First-principles data

## pristine W(110), F atom (in CF; bonded to C) of reacted CF2 (split into CF (on W) and F (on W)), θ = 0.88 nm⁻²
r²SCAN ΔSCF on r²SCAN+rVV10 geometries results
remark: its lab check passed, but had no case like this; other products may be lower
F 1s binding energy (referenced to the Fermi level, calibrated to one measured line): 685.10 eV

## bare β-Si3N4(0001), F atom (bonded to Si; the lower in binding energy of 2 such) of intact adsorbed SiF4, coverage 0.67 per nm²
PBEsol ΔSCF on r²SCAN+rVV10 geometries results
remark: its lab check passed, but had no case like this; the surface is metastable, as it has a lower form; partly dissociated, with a bond stretched by over 18%; at best metastable, as a reacted form is lower
binding energy E<sub>b</sub> of the fluorine 1s level with respect to the vacuum level of the surface without adsorbates (calibrated to one measured line): 692.91 eV

## clean anatase TiO<sub>2</sub>(101), F atom (bonded to C; one of 7 alike) of intact adsorbed octafluorocyclobutane, θ = 0.86 nm⁻²
r²SCAN ΔSCF on r²SCAN+rVV10 geometries results
remark: its lab check passed, but had no case like this
binding energy E<sub>b</sub> of the fluorine 1s level with respect to the vacuum level of the surface without adsorbates (calibrated to one measured line): 694.21 eV

## a-HfO<sub>2</sub>/a-InGa<sub>3</sub>Zn<sub>2</sub>O<sub>8</sub> stack, added F atom (bonded to 2 Hf at 2.13 to 2.19 Å with an angle of 102°; 0.9 Å into the amorphous HfO2 from the interface) at an O vacancy with added 2 F (charge 0; 0.3 Å into the amorphous HfO2 from the interface) in a stack
HSE06 ΔSCF results
remark: atoms' shifts narrowly missed their lab check; one small model of the interface
core-level F 1s binding energy (on a scale that puts the mean O 1s line of the amorphous HfO2 at 531 eV, calibrated to one measured line of each element): 685.44 eV